compound, system, theory, remark, result
clean vicinal Si(001)-2×1 with rebonded SB steps, "reaction C2H4(g) → C2H4* (addition to dangling bonds; one C atom bonds to each site) at the two atoms of the upper terrace's last dimer (bare Si and bare Si), 4.73 nm² surface cell", r2SCAN+rVV10, "the steps were kept buckled, though a level form with spins is lower in some methods", "zero-point vibrational energy (ZPVE) correction to the adsorption energy of the reactant before it reacts 0.06 eV; ZPE contribution to the overall reaction energy, from the separated reactants to the product 0.10 eV"
a-InZnO (In:Zn = 1:3), "O atom (bonded to 3 In and 1 Zn at 1.92 to 2.38 Å), quenched, defect-free, sample ID 2", LAK on r2SCAN geometries, such values missed their lab check; a learned potential made the glass, ¹⁷O quadrupolar coupling constant C_Q -1.40 MHz
MoCl4(ads) on Cl-precovered Mo(110) with an Cl areal density of 5.3 × 10^14 cm⁻², surface cell area 1.12 nm², rev-vdW-DF2, "this method missed its lab check on clean surfaces; the layer rearranges into a higher form than its reference, and a lower one may exist; it may split as it lands; an adsorbed state may be short-lived", coverage-induced change in adsorption energy from the clean surface (positive if weaker) 1.54 eV
beta-MoSi2, C in an interstitial position (C_i), DFT-r2SCAN, "this charge state isn't settled; may be far off, from a poor partition", Bader charge of the C atom in charge state +2 -2.29 e
an O vacancy in amorphous In-Ga oxide (In:Ga = 1:1), 180-atom sample no. 7, DD-PBE0 + transition-state theory with r2SCAN prefactors, a learned potential made the glass; not checked against measurements; corrected for the glass's own relaxation, log₁₀(D / cm² s⁻¹) in charge state +2 at 100 °C -20.2; log₁₀(D / cm² s⁻¹) in charge state +2 at 200 °C -16.6; log₁₀(D / cm² s⁻¹) in charge state +2 at 300 °C -14.2; log₁₀(D / cm² s⁻¹) in charge state +2 at 400 °C -12.6
"chlorinated α-Al2O3(0001), with 5.1 terminal Cl and 5.1 bridging OH per nm²", "etch step *AlCl + *OH + HCl(g) → *AlCl-Cl + H2O(g) (HCl turning OH into H2O), 1.37 nm² surface cell", r2SCAN+rVV10, not checked against measurements; the product is barely a minimum, backward barrier from the adsorbed product state 0.00 eV
polar orthorhombic (Pca21) ZrO2 with Ga on 3.12% of the cation sites and F on 1.56% of the anion sites, "stress-free, one quasi-random Zr31GaO63F cell", DFT (LDA), not checked against measurements, polycrystalline bulk modulus in the Hill approximation 218 GPa; arithmetic mean of the Voigt and Reuss shear moduli 105 GPa
"P21/c ZrO2 with 3.12% of the cations replaced by Sr, charge-balanced by O vacancies at 1.56% site concentration", "stress-free, Zr31SrO63 SQS supercell, one configuration", r2SCAN+rVV10, not checked against measurements, tr(ε_∞)/3 4.83
"fragmentation of surface-bound SiI3N(C(CH3)(NCH(CH3)2))(CH(CH3)2) into the adsorbates N,N'-diisopropylacetamidinate and SiI3 on the nickel/silicon-terminated (111) face of NiSi", "iPr-amd: N,N'-diisopropylacetamidinate", rev-vdW-DF2, "this method missed its lab check; a lower, chelated state may have been missed; only an estimate, as no saddle converged; the top lies below the separated reactants or products", activation energy from the adsorbed reactant -0.04 eV
rutile GeO2, "H-N pair (H_i–N_O), charge +1, spin 1/2, about Cs symmetry, nucleus: H with 1 O at 0.99 Å, part of the defect, 2.85 Å from the atom with the most spin", DD-PBE0 on HSE06 geometries, -, isotropic ¹H HFCC a_iso 0.93 MHz; ¹H anisotropic hyperfine constant b (A∥ = a + 2b) 2.96 MHz; spin density integrated over the atom's Voronoi cell 0.000 electrons
monoclinic P21/c ZrO2 co-doped with Sc (12.5%) and Nb (12.5%) on the cation sublattice, "stress-free, Zr24Sc4Nb4O64 SQS supercell, one configuration", r2SCAN+rVV10, not checked against measurements, polycrystalline bulk modulus in the Hill approximation 163 GPa; arithmetic mean of the Voigt and Reuss shear moduli 90 GPa
gaseous Pd(allyl)(OH)⁺, cation of: (allyl)(hydroxo)palladium, ωB97M-V//ωB97X-D3(BJ), -, ground state multiplicity M 2